First-principles data

According to OFR2, In incorporated on the Ru sublattice in marcasite-type RuN$_2$ (sublattice concentration 1/8) has a D(E) averaged from about 0.4 eV below to about 0.4 eV above E$_F$ of 0.362 states/eV per atom.
According to DFT-PBEsol, Ag incorporated on the Cu sublattice in YbCuPbSe$_3$ (ytterbium copper lead selenide) (Cmcm) (sublattice concentration 1/6) has a D(E) averaged from about 0.4 eV below to about 0.4 eV above E$_F$ of 2.270 states/eV per atom.
According to DFT-PBEsol, the Y-Ni-Sn compound Y$_{12}$Ni$_6$Sn (Im-3) has a D(E) averaged from about 0.4 eV below to about 0.4 eV above E$_F$ of 0.839 states/eV per atom.
According to DFT-PBEsol, a neutral Al vacancy (site 3 of 5) in Ti-Co-Al compound Ti$_3$CoAl$_8$ (P2/m) (24-site supercell) has a D(E) averaged from about 0.4 eV below to about 0.4 eV above E$_F$ of 0.571 states/eV per atom.
At the DFT-r2SCAN level, Ta$_2$NbN$_3$ (tantalum niobium nitride) (Amm2) (remark: doubtful: the average over energy may be far from the value at the Fermi level itself, and can even change the other way) shows a D(E) averaged from about 0.4 eV below to about 0.4 eV above E$_F$ of 0.061 states/eV per atom.
At the N12-SX level, Sn incorporated on the Si sublattice in ScHf$_2$Si$_2$ (scandium hafnium silicide) (P4/mbm) (sublattice concentration 1/12) shows a D(E) averaged from about 0.4 eV below to about 0.4 eV above E$_F$ of 0.569 states/eV per atom.
At the DFT-PBEsol level, a neutral Ge vacancy in BaZn$_2$AlGe (barium zinc aluminum germanide) (I4mm) (25-site supercell) shows a D(E) averaged from about 0.4 eV below to about 0.4 eV above E$_F$ of 0.367 states/eV per atom.
At the mBEEF level, PtPdGe$_2$ (platinum palladium germanide) (Pmn2$_1$) shows a D(E) averaged from about 0.4 eV below to about 0.4 eV above E$_F$ of 0.274 states/eV per atom.
At the DFT-r2SCAN level, a neutral Zn vacancy (14-fold site) in Rh-Au-Zn compound RhAu$_2$Zn$_3$ (P4/mmm) (24-site supercell) shows a D(E) averaged from about 0.4 eV below to about 0.4 eV above E$_F$ of 0.282 states/eV per atom.
According to DFT-r2SCAN, Ti$_3$As (titanium arsenide) (I-4) has a D(E) averaged from about 0.4 eV below to about 0.4 eV above E$_F$ of 0.786 states/eV per atom.
At the optPBE-vdW level, SrNbO$_3$ (strontium niobium oxide) (R-3m) shows a D(E) averaged from about 0.4 eV below to about 0.4 eV above E$_F$ of 0.256 states/eV per atom.
According to r²SCAN+SOC, a neutral Hg-on-Rh antisite defect in Rh-Hg compound RhHg$_2$ (P4/mmm) (24-site supercell) has a D(E) averaged from about 0.4 eV below to about 0.4 eV above E$_F$ of 0.364 states/eV per atom.
According to DFT-r2SCAN, Ag incorporated on the Cu sublattice in Ti-Cu-Zn compound Ti$_6$CuZn (P4/mmm) (sublattice concentration 1/4) has a D(E) averaged from about 0.4 eV below to about 0.4 eV above E$_F$ of 1.255 states/eV per atom.
At the MN15-L level, Pb substituting for Si in TaSi2 (P3212) (1 in 18) shows a D(E) averaged from about 0.4 eV below to about 0.4 eV above E$_F$ of 0.278 states/eV per atom.
At the DFT (LDA) level, the Sc-Ni-In compound Sc$_3$Ni$_8$In (P3m1) shows a D(E) averaged from about 0.4 eV below to about 0.4 eV above E$_F$ of 0.835 states/eV per atom.
At the DFT (LDA) level, a neutral V-on-W antisite (next to 4 S and 2 Se) in W3VS7Se (Pm) (24-atom cell) shows a D(E) averaged from about 0.4 eV below to about 0.4 eV above E$_F$ of 0.440 states/eV per atom.
According to DFT-r2SCAN, a neutral N interstitial in Sr2Cu4GeAs3 (P-4m2) (30-atom cell) has a D(E) averaged from about 0.4 eV below to about 0.4 eV above E$_F$ of 0.299 states/eV per atom.
At the DFT-PBEsol level, Bi incorporated on the Al sublattice (site 2 of 2) in D022 Al$_3$Ti (I4/mmm) (sublattice concentration 1/27) shows a D(E) averaged from about 0.4 eV below to about 0.4 eV above E$_F$ of 0.399 states/eV per atom.
At the vdW-DF3-opt1 level, Y$_4$PdS$_2$ (yttrium palladium sulfide) (Cmcm) shows a D(E) averaged from about 0.4 eV below to about 0.4 eV above E$_F$ of 0.657 states/eV per atom.
According to GFN1-xTB (tight binding), S incorporated on the C sublattice (site 1 of 4) in Si$_2$C (Cm) (sublattice concentration 1/12) has a D(E) averaged from about 0.4 eV below to about 0.4 eV above E$_F$ of 0.189 states/eV per atom.
At the DFT (LDA) level, kappa-AlCo$_3$C (Pm-3m) shows a D(E) averaged from about 0.4 eV below to about 0.4 eV above E$_F$ of 0.683 states/eV per atom.
According to r²SCAN+SOC, Au substituting for Mg in Mg2Ag5Cu (Pbam) (1 in 8) has a D(E) averaged from about 0.4 eV below to about 0.4 eV above E$_F$ of 0.269 states/eV per atom.
At the HISS level, ordered PtS$_{0.2}$SeTe$_{0.8}$ (P3m1) shows a D(E) averaged from about 0.4 eV below to about 0.4 eV above E$_F$ of 0.203 states/eV per atom.
According to HISS, ordered Si$_{0.5}$Sn$_{0.5}$ (Fmmm) has a D(E) averaged from about 0.4 eV below to about 0.4 eV above E$_F$ of 0.025 states/eV per atom.